Calculated properties

PtV<sub>3</sub>B<sub>4</sub> (Pmmm, No. 47), -1.5% (001) biaxial strain by SOGGA → density of states within about 0.2 eV of the Fermi level 0.810 states/eV per atom